Calculations on Sn substituting for Bi in AgBiF4 [I41md] (1 in 4) with DFT-r2SCAN yield a substitution energy E_sub of 0.51 eV.
Calculations on Sb substituting for P in NiAs-type AlP [P63/mmc] (1 in 18) with DFT-r2SCAN yield a substitution energy E_sub of 1.66 eV.
With HSE06+D3(BJ), we obtain for As_S (site 2 of 2) in SeS [P212121] (1 in 16) a substitution energy E_sub of 0.80 eV.
With HSE06+D3(BJ), we obtain for Nb_W (next to 3 S and 3 Te) in ordered TaWS3.5Te0.5 [P3m1] (1 in 8) (remark: doubtful: it includes the strain energy of another functional's geometry) a substitution energy E_sub of -0.84 eV.
With GAM, we obtain for Ti_Ta in TaMn2Ga [P4/mmm] (1 in 8) (remark: doubtful: it includes the strain energy of another functional's geometry) a substitution energy E_sub of -0.72 eV.
With r2SCAN+rVV10, we obtain for Cu_Mn in MnFeSi2 [Fm-3m] (1 in 8) a substitution energy E_sub of 0.59 eV.
With DFT-r2SCAN, we obtain for C_N (site 1 of 3) in YSc3In2N6 [C2] (1 in 18) a substitution energy E_sub of 3.72 eV.
With AM05, we obtain for Sb substituting for Si in HfRh4Zn2Si [P4/mmm] (1 in 4) (remark: doubtful: it includes the strain energy of another functional's geometry) a substitution energy E_sub of 1.55 eV.
With GAM, we obtain for Li substituting for Cu (site 1 of 2) in Sr2Cu3O5 [Cmmm] (1 in 12) (remark: doubtful: it includes the strain energy of another functional's geometry) a substitution energy E_sub of -1.79 eV.
Calculations on C substituting for N in CsBiN [C2/m] (1 in 8) with DFT-HSE06 (remark: doubtful: it includes the strain energy of another functional's geometry) yield a substitution energy E_sub of -0.92 eV.
Calculations on Al substituting for Fe in Sc2FePt [Fm-3m] (1 in 8) with vdW-DF2 (remark: doubtful) yield a substitution energy E_sub of -0.50 eV.
Calculations on P_Se (site 1 of 2) in Y4ZnSe3 [I4/mmm] (1 in 12) with DFT-PBEsol yield a substitution energy E_sub of 0.51 eV.
With DFT-PBEsol, we obtain for In_Si in Cu2SiS3 [Cmc21] (1 in 6) a substitution energy E_sub of 0.75 eV.
With PET-OMat-S+D3(BJ) (machine-learned potential), we obtain for Se_Ag (site 1 of 2) in Ag3PS4 [Pmn21] (1 in 12) a substitution energy E_sub of 1.12 eV.
Calculations on Se_Zn (site 1 of 8) in ZnS [P3m1] (1 in 24) with r2SCAN+rVV10 (remark: doubtful: it includes the strain energy of another functional's geometry) yield a substitution energy E_sub of 4.04 eV.
With DFT-HSE06, we obtain for Zr substituting for La in LaNi2O4 [C2/c] (1 in 4) (remark: doubtful: it includes the strain energy of another functional's geometry) a substitution energy E_sub of -1.40 eV.
Calculations on Pb_In (site 1 of 4) in ordered In0.5Ga0.5P0.75As0.25 [Pm] (1 in 8) with BEEF-vdW (remark: doubtful: it includes the strain energy of another functional's geometry) yield a substitution energy E_sub of 1.42 eV.
Calculations on Mo_Ti in L12 TiRh3 (1 in 8) with r2SCAN+SOC yield a substitution energy E_sub of 1.32 eV.
Calculations on Y_Ca (site 2 of 2) in CaPd3Si2 [Imm2] (1 in 6) with DFT-PBEsol yield a substitution energy E_sub of -0.09 eV.
Calculations on Br_S (next to 3 Cd and 1 Mg) in ordered Mg0.5Cd0.5S0.5Se0.5 [Pm] (1 in 8) with DFT-HSE06 (remark: doubtful: it includes the strain energy of another functional's geometry) yield a substitution energy E_sub of 1.45 eV.
Calculations on Pb_Ta in TaS2 [R-3m] (1 in 8) with HSE06+D3(BJ) yield a substitution energy E_sub of 4.65 eV.
Calculations on P_Sb (3-fold site) in Sb2AsSe2 [C2/m] (1 in 12) with DFT (LDA) (remark: doubtful: it includes the strain energy of another functional's geometry) yield a substitution energy E_sub of 0.46 eV.
Calculations on As substituting for P in MgHgSn2P4 [I-4] (1 in 16) with PET-MAD-S 1.6 (machine-learned potential) yield a substitution energy E_sub of 0.00 eV.
With DFT-PBEsol, we obtain for Sb substituting for N (site 1 of 3) in Ta2Nb4CN5 [P-6m2] (1 in 20) a substitution energy E_sub of 9.65 eV.
With DFT-PBEsol, we obtain for As_N (site 3 of 4) in ordered In0.5Ga0.5N [Pc] (1 in 16) a substitution energy E_sub of 1.65 eV.
Calculations on Au_Bi in Bi4Si3O12 [I-43d] (1 in 8) with DFT-PBEsol yield a substitution energy E_sub of 5.02 eV.
Calculations on Ag_Au (next to 9 Au and 3 Cu) in Au5Cu [P-62m] (1 in 30) with r2SCAN-L (remark: doubtful: it includes the strain energy of another functional's geometry) yield a substitution energy E_sub of -0.09 eV.
With DFT-r2SCAN, we obtain for Ca_Mg in MgGa2Te4 [I-4] (1 in 5) a substitution energy E_sub of -0.91 eV.
Calculations on Te_Cl (site 2 of 2) in Rb4AuICl2 [P2/m] (1 in 8) with r2SCAN+D3(BJ) (remark: doubtful: it includes the strain energy of another functional's geometry) yield a substitution energy E_sub of 3.48 eV.
Calculations on Ga_Sn in PtAu2Sn3 [R-3c] (1 in 12) with PET-OMAD-S (machine-learned potential) yield a substitution energy E_sub of 0.12 eV.
Calculations on N_O (site 1 of 7) in Al2Ti2GeO9 [C2/m] (1 in 18) with DFT-PBEsol yield a substitution energy E_sub of 4.60 eV.
Calculations on Mg_Ga (site 1 of 2) in ordered In0.2Ga0.4Al0.4Sb [Cm] (1 in 6) with MACE-MPA-0 (machine-learned potential) yield a substitution energy E_sub of -0.10 eV.